DFT results

## vitreous Si₂N₂O, reaction Si-O + CH3OH → Si-OCH3 + H-O of one molecule with one Si-O bond, for one representative 1.64 Å Si–O bond, attacked Si coordinated by 1 O and 3 N, leaving O by 2 Si, Si–O–Si angle 128°
r2SCAN+rVV10 results
remark: not checked against measurements; a learned potential made the glass; other bonds change too
reactant complex energy with respect to the isolated molecule and the empty glass: 0.43 eV

## tetragonal PbZr₀.₅Ti₀.₅O₃(001) thin film (space group P4mm) with gold (001) top and bottom electrodes shorted together, 16 cation planes thick, ending in (Zr,Ti)O2 below and PbO above, ordered alloy, fcc Au strained to fit the film, abrupt single-domain model, polarized away from the top interface, planes counted from the interface that the polarization points away from
r2SCAN+rVV10 results
remark: not checked against measurements
average Bader charge of the cations in cation plane 7: 1.40 e
average Bader charge of the cations in cation plane 8: 2.47 e
average Bader charge of the cations in cation plane 9: 1.40 e
average Bader charge of the cations in cation plane 10: 2.47 e
average Bader charge of the cations in cation plane 11: 1.40 e
average Bader charge of the cations in cation plane 12: 2.47 e

## niobium disilicide (space group P6₂22, hexagonal), free-standing 1.13 nm thick (10-11) film, 29 atomic planes thick, silicon outermost on each side, initially 0.67 Å from the silicon plane beneath, conduction along [12̄10] at 300 K
PBEsol + non-self-consistent spin-orbit coupling on rescaled r2SCAN geometries results
remark: not checked against measurements; partly reconstructed from the ideal cut
ballistic conductance divided by width (Gb/W): 2.32 G₀/nm
specific ballistic conductance Gb/A: 0.159 ×10¹⁵ S/m²
ballistic conductance per unit area normalised by its bulk value: 0.442
conductivity normalised by its bulk value at the same constant τ: 0.221

## Ga7AlAs8 (space group F-43m), Re on Al's site, an ordered alloy, in the growth that favours it most, with chemical potentials relative to the elements of 0 eV for Re and -1.09 eV for Al
r2SCAN with HSE06 band edges results
remark: not checked against measurements
formation energy (charge +2, Fermi level at VBM): 2.04 eV
formation energy (charge +1, Fermi level at VBM): 2.04 eV
formation energy (charge 0, Fermi level at VBM): 2.36 eV
formation energy (charge -1, Fermi level at VBM): 3.87 eV
formation energy (charge -2, Fermi level at VBM): 5.75 eV
ΔHf (EF = E_VBM + Eg/2): 2.36 eV

## gaseous Mg(EtCp)F, name: (ethylcyclopentadienyl)fluoromagnesium
ωB97M-V//ωB97X-D3(BJ) results
remark: not checked against measurements
vertical IP: 8.75 eV
ionization energy (adiabatic): 8.34 eV
AEA: 0.10 eV
VDE (anion): 0.81 eV

## (CH₃)₂NNH₂(ads) → CH₃N(CH₂)NH₂(ads) + H(ads) on Ru(0001) at a Cl precoverage of 5.9 nm⁻², simulation cell of 1.02 nm² in the surface plane
r2SCAN+rVV10//rev-vdW-DF2 results
remark: the same calculation in rev-vdW-DF2 missed its lab check on clean surfaces' barriers; any barrier to entering the layer is left out
apparent activation energy relative to the gas-phase reactant: -1.17 eV

## C (space group Fd-3m), Pd on C's site, charge +2
HSE06 (partly with r2SCAN force constants) + T-matrix results
remark: not checked against measurements; from a small supercell, whose images affect the defect strongly
lowest frequency of resonant phonon scattering, identified from phase shifts, sharp or broad: 5.6 THz

## Si₀.₅Ge₀.₅ (100) (2×1) dimer-reconstructed surface, one H per dimer atom, with 13.1 extra O/nm², recoil ejection of SiO2(OH)2 from the surface, kick along the outward normal to the group SiO2(OH)2 as a whole with ligands that it shared with its neighbours, which has 1 O-Ge and 1 O-Si bonds to the surface and whose Si lies 1.80 Å below the highest atom, 1.22 nm² cell at 0 K
r2SCAN molecular dynamics results
remark: not checked against measurements; may be off, as the trajectory didn't conserve energy well; the threshold for a recoil of one of its atoms alone could be quite different
recoil ejection threshold for Si leaving as SiO(OH)₂: 12.1 eV